First-principles data

ThPaPt4 (I4mm)
functional: r2SCAN meta-GGA
energy of formation: -1.2 eV per atom

hexagonal NbSe₂Sn (No. 194)
functional: r2SCAN+rVV10
net moment: 0.0 μB per atom